Calculated properties

## Sc₃In₂N₅ (I4/mmm), under biaxial strain of +1.5% in the (001) plane
r²SCAN+D3(BJ) results
energy relative to the unstrained cell: 6.101 meV/atom
mean in-plane stress, positive in tension: 5.334 GPa

## Fe₆PtGe (P4/mmm), uniaxially strained by -0.8% along [001]
SevenNet-l3i5 (machine-learned potential) results
remark: doubtful: it relaxed to a cell whose proportions differ from the given one's by over 8%
energy relative to the unstrained cell: 0.130 meV/atom
uniaxial stress, positive in tension: -0.383 GPa

## GaAlPSb (Pmm2), +2.25% [010]/[001] shear strain
PET-OMAD-S (machine-learned potential) results
energy relative to the unstrained cell: 1.645 meV/atom
shear stress: 0.959 GPa

## Rb₂AgInBr₆ (Fm3̄m), +2.4% biaxial (001) strain at constant perpendicular cell length
GGA-PBEsol results
energy relative to the unstrained cell: 6.206 meV/atom
mean in-plane stress, positive in tension: 1.228 GPa

## MnFeGa₂F₁₀ (C2/m), under biaxial strain of +3% in the (001) plane
GGA-PBE results
remark: doubtful
energy relative to the unstrained cell: 8.638 meV/atom

## PdPtSi2 (Pmn21), +3% biaxial strain in the (001) plane, other dimensions held
PET-OMAD-S (machine-learned potential) results
energy relative to the unstrained cell: 28.58 meV/atom
mean in-plane stress, positive in tension: 9.720 GPa

## TiReS₄, two-dimensional (2D) nanosheet, in-plane strain: +0.75%, biaxial
CHGNet 0.3.0 (machine-learned potential) results
energy relative to the unstrained cell: 0.107 meV/atom
mean in-plane stress, positive in tension: 0.153 N/m

## 4H-Ge (P6₃/mmc), under biaxial strain of +3% in the (101̄0) plane
Tersoff (force field) results
energy relative to the unstrained cell: 20.92 meV/atom
mean in-plane stress, positive in tension: 4.690 GPa